First-principles data

When SnGeS4 (P21) is calculated with rVV10, the formation energy is -0.3 eV per atom.

When CaZn2Ga4 (I4/mmm) is calculated with PET-MAD-S 1.6 (machine-learned potential), the formation energy is -0.2 eV per atom.

When CuSbN2 (I-42d) is calculated with DFT (LDA) (remark: doubtful: it includes the strain energy of another functional's geometry), the formation energy is 0.4 eV per atom.

When tulameenite (FePt2Cu) is calculated with SOGGA, the formation energy is -0.2 eV per atom.

When Mg2HgZnSe4 (No. 25) is calculated with PET-OMat-S (machine-learned potential), the formation energy is -0.8 eV per atom.

When Ta2PdRh3Al2 (No. 107) is calculated with DFT-r2SCAN, the formation energy is -0.8 eV per atom.

When Pb5Se4Te (I4/mmm) is calculated with DFT-PBEsol, the formation energy is -0.5 eV per atom.

When CuSbTe2 (Pnma) is calculated with DFT-HSE06 (remark: doubtful: it includes the strain energy of another functional's geometry), the formation energy is -0.2 eV per atom.